Relaxed structures from a DFT study of these cases:
- H2 adsorbed on β-Si3N4(0001) with 6.0 OH and 6.0 NH per nm², carrying the product of Ru(chd)(CO)3 → Ru(chd)(CO)2* + CO
- the reaction Ru(chd)(CO)2* + H2 → Ru(chd)(CO)2(H2) (which leaves the surface) on β-Si3N4(0001) with 6.0 OH and 6.0 NH per nm², carrying the product of Ru(chd)(CO)3 → Ru(chd)(CO)2* + CO
- the reaction Ru(chd)(CO)2* + H2 → RuH(CO)2(chd·H)* (and then RuC8H10O2 leaves to the gas) on β-Si3N4(0001) with 6.0 OH and 6.0 NH per nm², carrying the product of Ru(chd)(CO)3 → Ru(chd)(CO)2* + CO
- the reaction Ru(chd)(CO)2* + H2 → Ru(chd)(CO)(H2)* + CO on β-Si3N4(0001) with 6.0 OH and 6.0 NH per nm², carrying the product of Ru(chd)(CO)3 → Ru(chd)(CO)2* + CO

They can include metastable forms and reference structures, such as a clean host or a free molecule. Learned potentials proposed many of the starting structures, and made any amorphous part.

A slab (C8H44N60O11RuSi45), relaxed in r2SCAN+rVV10 with the first 60 atoms held:
169
Lattice="13.1581 0 0 -6.5791 11.3953 0 0 0 30" pbc="T T F"
H 10.907 0.976 6
H 6.859 1.361 6
H 1.971 1.461 6
H 4.328 4.775 6
H 0.28 5.159 6
H 8.55 5.26 6
H -2.251 8.573 6
H 6.859 8.958 6
H 1.971 9.058 6
H 4.546 1.866 6.36
H -0.657 2.727 6.36
H 9.268 3.005 6.359
H -2.033 5.664 6.36
H 5.922 6.525 6.36
H 2.69 6.803 6.359
H 4.546 9.463 6.36
H -0.657 10.323 6.36
H -3.89 10.602 6.359
N 8.772 0 7.197
Si 10.487 0.212 7.197
Si 7.731 1.378 7.197
Si 1.52 2.207 7.197
N -0.203 2.392 7.197
N 4.609 2.426 7.197
N 8.752 2.779 7.197
N 2.193 3.798 7.197
Si 3.908 4.011 7.197
Si 1.152 5.177 7.197
Si 8.099 6.006 7.197
N -1.97 6.225 7.197
N 6.376 6.19 7.197
N 2.173 6.577 7.197
N -4.386 7.597 7.197
Si -2.672 7.809 7.197
Si 7.731 8.975 7.197
Si 1.52 9.804 7.197
N -0.203 9.989 7.197
N 4.609 10.023 7.197
N -4.406 10.375 7.197
N 4.386 0 8.649
N 10.985 1.02 8.649
N 1.97 1.372 8.649
N 6.782 1.406 8.649
Si 5.059 1.591 8.649
Si -1.152 2.42 8.649
Si 9.251 3.586 8.649
N -2.193 3.798 8.649
N 4.406 4.818 8.649
N 0.203 5.205 8.649
N 8.549 5.171 8.649
Si -1.52 5.39 8.649
Si 5.427 6.218 8.649
Si 2.672 7.384 8.649
N 4.386 7.597 8.649
N -2.173 8.617 8.649
N 1.97 8.969 8.649
N 6.782 9.003 8.649
Si 5.059 9.188 8.649
Si -1.152 10.017 8.649
Si -3.908 11.183 8.649
N 8.771 0.003 10.12
Si 10.492 0.198 10.098
Si 7.739 1.391 10.096
Si 1.508 2.209 10.099
N -0.219 2.395 10.1
N 4.612 2.406 10.102
N 8.765 2.791 10.099
N 2.195 3.799 10.115
Si 3.914 3.997 10.098
Si 1.162 5.19 10.096
Si 8.083 6.008 10.098
N -1.967 6.207 10.099
N 6.358 6.197 10.099
N 2.186 6.592 10.101
N -4.387 7.596 10.117
Si -2.667 7.796 10.1
Si 7.74 8.988 10.099
Si 1.503 9.808 10.096
N -0.223 9.993 10.104
N 4.615 10.007 10.099
N -4.394 10.389 10.102
N 10.994 0.996 11.549
N 6.796 1.43 11.55
N 4.423 4.791 11.547
N 0.219 5.222 11.544
N 8.517 5.17 11.548
N 1.955 8.983 11.543
N 6.799 9.018 11.548
N 1.952 1.38 11.553
Si 5.071 1.579 11.563
Si -1.164 2.405 11.561
Si 9.246 3.606 11.559
Si -1.5 5.385 11.561
Si 5.414 6.207 11.563
Si 2.663 7.408 11.565
N -2.169 8.588 11.554
Si 5.081 9.185 11.564
Si -1.163 9.992 11.574
Si -3.917 11.196 11.573
N -2.192 3.797 11.659
N 4.385 7.599 11.664
N -2.192 11.388 11.669
Si 10.477 0.224 13.017
Si 7.741 1.354 13
Si 1.535 2.222 13.015
N -0.169 2.415 12.97
N 4.578 2.442 12.982
N 8.764 2.73 12.966
Si 3.89 4.025 13.013
Si 1.153 5.16 13.009
Si 8.112 6.012 13.017
N -2.011 6.237 12.966
N 6.407 6.216 12.973
N 2.165 6.538 12.962
Si -2.692 7.811 13.02
Si 7.731 8.954 13.018
Si 1.547 9.812 13.013
N -0.152 9.989 12.966
N 4.574 10.047 12.968
N -4.418 10.331 12.966
N 2.196 3.804 13.121
N 8.767 7.59 13.136
N 8.775 0.005 13.153
H 4.095 1.828 13.643
H 9.543 2.627 13.618
H -0.469 3.133 13.63
H -2.464 5.616 13.635
H 6.113 6.944 13.625
H 4.117 9.426 13.635
H 2.91 6.487 13.654
H -3.712 10.321 13.7
H -0.531 10.567 13.718
H 5.958 2.002 14.064
H 11.843 1.411 14.246
H 8.455 4.215 14.204
H 5.262 5.228 14.214
O 10.926 1.098 14.321
O 6.716 1.409 14.291
O 4.354 4.893 14.315
O 0.179 5.102 14.318
O 8.628 5.166 14.314
H -0.54 5.751 14.271
O 6.748 8.893 14.321
O 2.137 9.021 14.311
H 6.039 9.553 14.277
O 2.077 1.482 14.355
H 1.836 8.109 14.4
O -2.26 8.635 14.353
H -1.32 8.83 14.441
H 1.872 0.552 14.501
C -2.377 11.277 15.95
O -3.469 10.89 16.017
H 5.033 3.29 16.137
Ru 5.931 0.475 16.305
C 0.026 10.121 16.366
O 0.287 9.01 16.55
H 7.415 2.93 16.755
C 5.256 2.545 16.896
C 6.624 2.368 17.242
H 3.222 2.213 17.464
C 4.186 2.36 17.955
C 6.937 1.267 18.064
H 7.955 1.014 18.329
C 5.774 0.467 18.412
H 4.098 3.285 18.537
H 3.693 0.458 18.89
C 4.517 1.174 18.875
H -0.603 10.924 18.921
H 4.656 1.507 19.911

A slab (C8H46N60O11RuSi45), relaxed in r2SCAN+rVV10 with the first 60 atoms held:
171
Lattice="13.1581 0 0 -6.5791 11.3953 0 0 0 30" pbc="T T F"
H 10.907 0.976 6
H 6.859 1.361 6
H 1.971 1.461 6
H 4.328 4.775 6
H 0.28 5.159 6
H 8.55 5.26 6
H -2.251 8.573 6
H 6.859 8.958 6
H 1.971 9.058 6
H 4.546 1.866 6.36
H -0.657 2.727 6.36
H 9.268 3.005 6.359
H -2.033 5.664 6.36
H 5.922 6.525 6.36
H 2.69 6.803 6.359
H 4.546 9.463 6.36
H -0.657 10.323 6.36
H -3.89 10.602 6.359
N 8.772 0 7.197
Si 10.487 0.212 7.197
Si 7.731 1.378 7.197
Si 1.52 2.207 7.197
N -0.203 2.392 7.197
N 4.609 2.426 7.197
N 8.752 2.779 7.197
N 2.193 3.798 7.197
Si 3.908 4.011 7.197
Si 1.152 5.177 7.197
Si 8.099 6.006 7.197
N -1.97 6.225 7.197
N 6.376 6.19 7.197
N 2.173 6.577 7.197
N -4.386 7.597 7.197
Si -2.672 7.809 7.197
Si 7.731 8.975 7.197
Si 1.52 9.804 7.197
N -0.203 9.989 7.197
N 4.609 10.023 7.197
N -4.406 10.375 7.197
N 4.386 0 8.649
N 10.985 1.02 8.649
N 1.97 1.372 8.649
N 6.782 1.406 8.649
Si 5.059 1.591 8.649
Si -1.152 2.42 8.649
Si 9.251 3.586 8.649
N -2.193 3.798 8.649
N 4.406 4.818 8.649
N 0.203 5.205 8.649
N 8.549 5.171 8.649
Si -1.52 5.39 8.649
Si 5.427 6.218 8.649
Si 2.672 7.384 8.649
N 4.386 7.597 8.649
N -2.173 8.617 8.649
N 1.97 8.969 8.649
N 6.782 9.003 8.649
Si 5.059 9.188 8.649
Si -1.152 10.017 8.649
Si -3.908 11.183 8.649
N 8.771 0 10.119
Si 10.492 0.197 10.097
Si 7.739 1.39 10.098
Si 1.506 2.208 10.099
N -0.22 2.397 10.097
N 4.614 2.408 10.101
N 8.765 2.79 10.097
N 2.194 3.798 10.121
Si 3.914 3.996 10.098
Si 1.162 5.189 10.098
Si 8.083 6.009 10.097
N -1.965 6.208 10.098
N 6.357 6.197 10.1
N 2.187 6.59 10.101
N -4.386 7.597 10.118
Si -2.666 7.797 10.1
Si 7.74 8.989 10.099
Si 1.502 9.806 10.099
N -0.223 9.993 10.102
N 4.614 10.005 10.1
N -4.393 10.389 10.102
N 10.997 0.993 11.547
N 0.221 5.227 11.549
N 8.516 5.171 11.547
N 1.94 1.376 11.553
N 6.801 1.432 11.552
Si 5.079 1.586 11.566
Si -1.168 2.406 11.556
Si 9.246 3.606 11.556
N -2.193 3.799 11.649
N 4.417 4.79 11.551
Si -1.5 5.384 11.559
Si 5.412 6.204 11.563
Si 2.663 7.407 11.564
N -2.164 8.589 11.555
N 1.94 8.975 11.552
N 6.802 9.026 11.551
Si 5.082 9.185 11.564
Si -1.166 10.001 11.57
Si -3.913 11.201 11.568
N 4.386 0 11.658
N 4.385 7.598 11.663
Si 10.474 0.221 13.015
Si 7.741 1.363 13.014
Si 1.525 2.22 13.016
N -0.176 2.431 12.962
N 4.566 2.441 12.974
N 8.773 2.734 12.963
Si 3.889 4.017 13.017
Si 1.151 5.16 13.017
Si 8.112 6.012 13.015
N -2.015 6.231 12.964
N 6.406 6.218 12.974
N 2.177 6.534 12.97
Si -2.688 7.808 13.019
Si 7.738 8.956 13.018
Si 1.531 9.819 13.02
N -0.17 10.019 12.973
N 4.572 10.041 12.971
N -4.395 10.331 12.976
N 8.777 0.001 13.142
N 8.769 7.59 13.137
N 2.191 3.799 13.151
H 4.118 1.816 13.644
H 9.547 2.637 13.62
H -0.483 3.143 13.624
H -2.476 5.61 13.628
H 2.949 6.441 13.63
H 6.117 6.954 13.62
H 4.104 9.421 13.632
H -3.635 10.264 13.655
H -0.504 10.693 13.664
H 11.848 1.403 14.243
H 8.463 4.222 14.222
H 5.262 5.246 14.182
H 1.862 0.441 14.259
O 10.932 1.092 14.318
O 6.789 1.349 14.332
O 2.01 1.398 14.334
H 6.023 1.939 14.252
O 4.356 4.907 14.306
O 0.173 5.123 14.323
O 8.632 5.174 14.316
H -0.555 5.761 14.251
H 1.864 8.041 14.251
O -2.255 8.635 14.347
O 6.753 8.91 14.319
H -1.356 8.99 14.332
O 2.061 8.989 14.322
H 6.029 9.553 14.25
O -2.16 11.343 15.347
H 6.28 3.527 15.804
C 4.396 0.785 16.148
H 2.864 2.707 16.676
C 6.011 3.388 16.843
H 4.493 4.943 16.9
H 7.111 1.569 17.164
H 2.592 2.412 17.432
Ru 4.354 2.117 17.46
C 5.048 4.211 17.474
C 6.498 2.309 17.668
C 4.728 3.873 18.818
C 4.013 0.949 18.924
C 6.886 2.608 19.101
H 7.869 3.094 19.111
H 3.875 4.383 19.255
H 7.003 1.667 19.643
O 3.899 0.264 19.835
C 5.834 3.497 19.783
H 6.297 4.414 20.167
H 5.401 2.989 20.646

A slab (C8H46N60O11RuSi45), relaxed in r2SCAN+rVV10 with the first 60 atoms held:
171
Lattice="13.1581 0 0 -6.5791 11.3953 0 0 0 30" pbc="T T F"
H 10.907 0.976 6
H 6.859 1.361 6
H 1.971 1.461 6
H 4.328 4.775 6
H 0.28 5.159 6
H 8.55 5.26 6
H -2.251 8.573 6
H 6.859 8.958 6
H 1.971 9.058 6
H 4.546 1.866 6.36
H -0.657 2.727 6.36
H 9.268 3.005 6.359
H -2.033 5.664 6.36
H 5.922 6.525 6.36
H 2.69 6.803 6.359
H 4.546 9.463 6.36
H -0.657 10.323 6.36
H -3.89 10.602 6.359
N 8.772 0 7.197
Si 10.487 0.212 7.197
Si 7.731 1.378 7.197
Si 1.52 2.207 7.197
N -0.203 2.392 7.197
N 4.609 2.426 7.197
N 8.752 2.779 7.197
N 2.193 3.798 7.197
Si 3.908 4.011 7.197
Si 1.152 5.177 7.197
Si 8.099 6.006 7.197
N -1.97 6.225 7.197
N 6.376 6.19 7.197
N 2.173 6.577 7.197
N -4.386 7.597 7.197
Si -2.672 7.809 7.197
Si 7.731 8.975 7.197
Si 1.52 9.804 7.197
N -0.203 9.989 7.197
N 4.609 10.023 7.197
N -4.406 10.375 7.197
N 4.386 0 8.649
N 10.985 1.02 8.649
N 1.97 1.372 8.649
N 6.782 1.406 8.649
Si 5.059 1.591 8.649
Si -1.152 2.42 8.649
Si 9.251 3.586 8.649
N -2.193 3.798 8.649
N 4.406 4.818 8.649
N 0.203 5.205 8.649
N 8.549 5.171 8.649
Si -1.52 5.39 8.649
Si 5.427 6.218 8.649
Si 2.672 7.384 8.649
N 4.386 7.597 8.649
N -2.173 8.617 8.649
N 1.97 8.969 8.649
N 6.782 9.003 8.649
Si 5.059 9.188 8.649
Si -1.152 10.017 8.649
Si -3.908 11.183 8.649
N 8.772 0.003 10.122
Si 10.494 0.199 10.098
Si 7.741 1.392 10.093
Si 1.507 2.209 10.098
N -0.22 2.398 10.1
N 4.61 2.405 10.102
N 8.769 2.789 10.098
N 2.194 3.799 10.119
Si 3.914 3.996 10.099
Si 1.162 5.19 10.098
Si 8.082 6.008 10.096
N -1.964 6.209 10.104
N 6.356 6.193 10.101
N 2.186 6.591 10.101
N 8.77 7.595 10.111
Si -2.669 7.797 10.099
Si 7.739 8.986 10.096
Si 1.506 9.807 10.098
N -0.22 9.99 10.102
N 4.614 10.007 10.1
N -4.394 10.387 10.099
N 10.997 1 11.549
N 1.947 1.374 11.549
N 6.797 1.432 11.543
N 8.521 5.169 11.544
N 1.965 8.984 11.545
N 6.797 9.021 11.544
Si 5.072 1.575 11.561
Si -1.161 2.41 11.564
Si 9.25 3.606 11.558
N 4.421 4.785 11.553
N 0.223 5.223 11.55
Si -1.495 5.395 11.571
Si 5.413 6.2 11.566
Si 2.666 7.406 11.566
N -2.178 8.593 11.552
Si 5.078 9.183 11.563
Si -1.16 9.989 11.571
Si -3.915 11.194 11.566
N -2.189 3.805 11.668
N 4.388 7.595 11.666
N -2.193 11.385 11.666
N -0.143 9.987 12.947
Si 10.48 0.223 13.016
Si 7.743 1.35 12.99
Si 1.538 2.212 13.016
N -0.166 2.417 12.973
N 4.574 2.431 12.983
N 8.766 2.727 12.961
Si 3.895 4.017 13.022
Si 1.16 5.154 13.015
Si 8.113 6.01 13.008
N 6.409 6.204 12.972
N -1.995 6.255 12.987
N 2.174 6.531 12.965
Si -2.693 7.824 13.023
Si 7.728 8.947 13.009
Si 1.547 9.811 13.018
N 4.578 10.047 12.967
N -4.412 10.327 12.969
N 2.199 3.792 13.137
N 8.765 7.586 13.108
N 8.781 0.004 13.157
H 4.071 1.814 13.626
H 9.546 2.629 13.611
H -0.46 3.141 13.63
H -2.468 5.632 13.642
H 6.108 6.918 13.636
H 4.13 9.429 13.643
H -3.655 10.255 13.65
H 2.923 6.479 13.653
H -0.56 10.457 13.745
H 5.943 1.982 14.068
H 11.851 1.418 14.236
H 8.46 4.228 14.229
H 1.864 0.451 14.295
O 10.937 1.097 14.322
O 2.071 1.397 14.322
O 6.712 1.398 14.268
O 4.352 4.876 14.329
O 0.181 5.101 14.32
H 5.269 5.185 14.261
O 8.645 5.178 14.311
H -0.541 5.745 14.257
O -2.348 8.717 14.335
O 6.761 8.882 14.323
O 2.117 9.013 14.323
H 6.055 9.544 14.311
H 1.826 8.093 14.372
H -1.507 8.674 14.809
H 9.199 2 16.073
H 4.665 10.449 16.099
O -0.292 9.1 16.222
C -0.151 10.257 16.245
H 7.271 3.566 16.432
H 4.754 9.757 16.356
Ru 6.639 0.696 16.453
C 4.824 1.086 16.791
C 8.478 1.846 16.871
C 7.371 2.715 17.102
O 3.772 1.314 17.202
H 2.666 11.277 17.439
C 8.486 0.637 17.595
C 7.322 0.466 18.447
C 6.891 2.943 18.523
H 5.892 3.381 18.497
H 0.63 10.886 18.909
H 7.54 3.68 19.008
C 6.885 1.626 19.318
H 5.885 1.419 19.706
H 7.547 1.692 20.189

A slab (C8H44N60O11RuSi45), relaxed in r2SCAN+rVV10 with the first 60 atoms held:
169
Lattice="13.1581 0 0 -6.5791 11.3953 0 0 0 30" pbc="T T F"
H 10.907 0.976 6
H 6.859 1.361 6
H 1.971 1.461 6
H 4.328 4.775 6
H 0.28 5.159 6
H 8.55 5.26 6
H -2.251 8.573 6
H 6.859 8.958 6
H 1.971 9.058 6
H 4.546 1.866 6.36
H -0.657 2.727 6.36
H 9.268 3.005 6.359
H -2.033 5.664 6.36
H 5.922 6.525 6.36
H 2.69 6.803 6.359
H 4.546 9.463 6.36
H -0.657 10.323 6.36
H -3.89 10.602 6.359
N 8.772 0 7.197
Si 10.487 0.212 7.197
Si 7.731 1.378 7.197
Si 1.52 2.207 7.197
N -0.203 2.392 7.197
N 4.609 2.426 7.197
N 8.752 2.779 7.197
N 2.193 3.798 7.197
Si 3.908 4.011 7.197
Si 1.152 5.177 7.197
Si 8.099 6.006 7.197
N -1.97 6.225 7.197
N 6.376 6.19 7.197
N 2.173 6.577 7.197
N -4.386 7.597 7.197
Si -2.672 7.809 7.197
Si 7.731 8.975 7.197
Si 1.52 9.804 7.197
N -0.203 9.989 7.197
N 4.609 10.023 7.197
N -4.406 10.375 7.197
N 4.386 0 8.649
N 10.985 1.02 8.649
N 1.97 1.372 8.649
N 6.782 1.406 8.649
Si 5.059 1.591 8.649
Si -1.152 2.42 8.649
Si 9.251 3.586 8.649
N -2.193 3.798 8.649
N 4.406 4.818 8.649
N 0.203 5.205 8.649
N 8.549 5.171 8.649
Si -1.52 5.39 8.649
Si 5.427 6.218 8.649
Si 2.672 7.384 8.649
N 4.386 7.597 8.649
N -2.173 8.617 8.649
N 1.97 8.969 8.649
N 6.782 9.003 8.649
Si 5.059 9.188 8.649
Si -1.152 10.017 8.649
Si -3.908 11.183 8.649
N 8.771 0.003 10.12
Si 10.493 0.199 10.098
Si 7.739 1.391 10.095
Si 1.508 2.209 10.099
N -0.219 2.396 10.099
N 4.612 2.406 10.103
N 8.765 2.79 10.099
N 2.194 3.799 10.115
Si 3.914 3.997 10.098
Si 1.162 5.19 10.097
Si 8.083 6.008 10.097
N -1.967 6.207 10.099
N 6.358 6.196 10.099
N 2.186 6.591 10.101
N 8.771 7.596 10.115
Si -2.668 7.796 10.1
Si 7.74 8.987 10.098
Si 1.504 9.808 10.096
N -0.222 9.991 10.104
N 4.615 10.007 10.099
N -4.394 10.389 10.102
N 10.994 0.998 11.548
N 6.796 1.428 11.548
N 4.423 4.791 11.547
N 0.219 5.223 11.545
N 8.518 5.17 11.548
N 1.96 8.984 11.541
N 6.799 9.017 11.546
N 1.953 1.38 11.552
Si 5.071 1.578 11.564
Si -1.163 2.406 11.561
Si 9.246 3.606 11.559
Si -1.5 5.386 11.562
Si 5.414 6.206 11.563
Si 2.665 7.408 11.564
N -2.172 8.589 11.554
Si 5.081 9.185 11.563
Si -1.162 9.99 11.575
Si -3.917 11.196 11.573
N -2.193 3.798 11.661
N 4.386 7.598 11.664
N -2.193 11.387 11.672
Si 10.479 0.225 13.017
Si 7.741 1.351 12.999
Si 1.536 2.223 13.013
N -0.168 2.418 12.969
N 4.58 2.442 12.983
N 8.761 2.73 12.966
Si 3.892 4.025 13.014
Si 1.154 5.161 13.009
Si 8.112 6.012 13.015
N -2.009 6.239 12.969
N 6.407 6.212 12.973
N 2.166 6.539 12.962
Si -2.693 7.812 13.02
Si 7.729 8.953 13.017
Si 1.55 9.811 13.012
N -0.148 9.982 12.963
N 4.58 10.049 12.969
N -4.423 10.332 12.968
N 2.197 3.804 13.121
N 8.766 7.59 13.132
N 8.778 0.004 13.152
H 4.096 1.829 13.643
H 9.54 2.627 13.617
H -0.468 3.136 13.629
H -2.465 5.618 13.636
H 6.113 6.939 13.626
H 4.119 9.428 13.635
H 2.912 6.486 13.653
H -3.715 10.322 13.701
H -0.537 10.535 13.728
H 5.957 1.997 14.061
H 11.843 1.413 14.247
H 8.457 4.216 14.203
H 5.264 5.226 14.215
O 10.927 1.1 14.321
O 6.715 1.404 14.288
O 4.355 4.892 14.317
O 0.18 5.103 14.318
O 8.631 5.167 14.313
H -0.542 5.749 14.266
O 6.746 8.889 14.32
O 2.145 9.021 14.309
H 6.037 9.547 14.275
O 2.077 1.48 14.353
H 1.842 8.109 14.396
O -2.277 8.64 14.357
H 1.867 0.551 14.494
H -1.336 8.773 14.512
C -2.37 11.312 15.978
O -3.463 10.931 16.058
H 5.157 3.31 16.176
Ru 5.958 0.468 16.306
C -0.008 10.093 16.32
O 0.207 8.965 16.463
H 7.54 2.863 16.744
C 5.37 2.554 16.927
C 6.738 2.326 17.243
H 3.339 2.297 17.542
C 4.319 2.402 18.01
C 7.028 1.208 18.05
H 8.043 0.916 18.29
C 5.846 0.446 18.417
H 4.282 3.323 18.603
H 3.776 0.509 18.937
C 4.625 1.195 18.912
H -0.553 10.893 18.915
H 4.798 1.511 19.947

A slab (C8H44N60O11RuSi45), relaxed in r2SCAN+rVV10 with the first 60 atoms held:
169
Lattice="13.1581 0 0 -6.5791 11.3953 0 0 0 30" pbc="T T F"
H 10.907 0.976 6
H 6.859 1.361 6
H 1.971 1.461 6
H 4.328 4.775 6
H 0.28 5.159 6
H 8.55 5.26 6
H -2.251 8.573 6
H 6.859 8.958 6
H 1.971 9.058 6
H 4.546 1.866 6.36
H -0.657 2.727 6.36
H 9.268 3.005 6.359
H -2.033 5.664 6.36
H 5.922 6.525 6.36
H 2.69 6.803 6.359
H 4.546 9.463 6.36
H -0.657 10.323 6.36
H -3.89 10.602 6.359
N 8.772 0 7.197
Si 10.487 0.212 7.197
Si 7.731 1.378 7.197
Si 1.52 2.207 7.197
N -0.203 2.392 7.197
N 4.609 2.426 7.197
N 8.752 2.779 7.197
N 2.193 3.798 7.197
Si 3.908 4.011 7.197
Si 1.152 5.177 7.197
Si 8.099 6.006 7.197
N -1.97 6.225 7.197
N 6.376 6.19 7.197
N 2.173 6.577 7.197
N -4.386 7.597 7.197
Si -2.672 7.809 7.197
Si 7.731 8.975 7.197
Si 1.52 9.804 7.197
N -0.203 9.989 7.197
N 4.609 10.023 7.197
N -4.406 10.375 7.197
N 4.386 0 8.649
N 10.985 1.02 8.649
N 1.97 1.372 8.649
N 6.782 1.406 8.649
Si 5.059 1.591 8.649
Si -1.152 2.42 8.649
Si 9.251 3.586 8.649
N -2.193 3.798 8.649
N 4.406 4.818 8.649
N 0.203 5.205 8.649
N 8.549 5.171 8.649
Si -1.52 5.39 8.649
Si 5.427 6.218 8.649
Si 2.672 7.384 8.649
N 4.386 7.597 8.649
N -2.173 8.617 8.649
N 1.97 8.969 8.649
N 6.782 9.003 8.649
Si 5.059 9.188 8.649
Si -1.152 10.017 8.649
Si -3.908 11.183 8.649
N 8.774 -0.001 10.114
Si 10.492 0.2 10.099
Si 7.741 1.389 10.098
Si 1.502 2.208 10.101
N -0.223 2.401 10.101
N 4.614 2.408 10.099
N 8.761 2.794 10.103
N 2.193 3.798 10.125
Si 3.914 3.994 10.095
Si 1.16 5.188 10.099
Si 8.088 6.009 10.099
N -1.967 6.206 10.1
N 6.36 6.197 10.102
N 2.188 6.587 10.099
N -4.386 7.599 10.113
Si -2.666 7.796 10.097
Si 7.74 8.989 10.097
Si 1.505 9.807 10.097
N -0.22 9.991 10.099
N 4.612 10.005 10.099
N -4.396 10.391 10.102
N 10.995 0.996 11.549
N 6.798 1.408 11.543
N 4.417 4.795 11.547
N -2.164 8.591 11.545
N 1.944 8.971 11.547
N 6.796 9.023 11.547
N 1.94 1.379 11.553
Si 5.082 1.577 11.559
Si -1.171 2.409 11.565
Si 9.23 3.602 11.576
N 0.218 5.225 11.551
N 8.52 5.18 11.554
Si -1.506 5.385 11.566
Si 5.416 6.207 11.56
Si 2.665 7.404 11.56
Si 5.076 9.19 11.565
Si -1.164 9.998 11.564
Si -3.915 11.204 11.567
N 10.955 3.8 11.669
N 4.388 7.597 11.668
N -2.195 11.389 11.659
N 4.559 2.436 12.946
Si 10.464 0.229 13.018
Si 7.72 1.351 13.017
Si 1.532 2.215 13.024
N -0.169 2.428 12.965
N 8.714 2.738 12.966
Si 3.885 3.994 12.991
Si 1.15 5.158 13.017
Si 8.123 6.015 13.022
N -2.009 6.249 12.97
N 6.402 6.204 12.997
N 2.18 6.529 12.961
Si -2.694 7.823 13.01
Si 7.731 8.964 13.01
Si 1.535 9.812 13.014
N -0.169 10.002 12.971
N 4.568 10.045 12.971
N -4.409 10.34 12.974
N 8.765 7.604 13.111
N 2.191 11.39 13.127
N 2.194 3.801 13.163
H -0.485 3.122 13.641
H -2.47 5.631 13.638
H 2.943 6.464 13.633
H 6.14 6.978 13.613
H 4.101 9.426 13.633
H -3.647 10.258 13.647
H -0.477 10.71 13.639
H 4.199 1.82 13.671
H 9.406 2.754 13.712
H 5.322 5.293 13.996
H -0.558 5.765 14.244
H 6.017 9.538 14.249
H 1.852 0.456 14.306
O 10.919 1.084 14.328
O 6.753 1.232 14.323
O 2.035 1.406 14.341
H 11.838 1.384 14.273
O 4.451 4.888 14.261
O 0.174 5.131 14.325
O 8.719 5.284 14.345
H 1.856 8.047 14.281
O -2.258 8.688 14.322
O 6.745 8.897 14.313
H -1.34 8.996 14.277
O 2.067 8.991 14.323
H 6.163 1.977 14.499
H 8.378 4.439 14.656
H 4.297 7.297 15.372
H 2.216 6.292 15.693
C 6.71 3.673 16.282
C 4.397 2.32 16.409
O 7.84 3.413 16.353
Ru 4.901 4.139 16.367
C 4.121 7.079 16.433
O 4.147 1.203 16.553
C 2.781 6.349 16.626
H 6.264 6.692 16.794
H 4.101 8.058 16.925
C 5.278 6.267 16.964
H 2.095 4.308 17.12
C 2.973 4.945 17.156
H 2.141 6.912 17.316
C 5.137 5.418 18.094
C 3.909 4.701 18.196
H 5.95 5.225 18.783
H 3.765 3.954 18.967
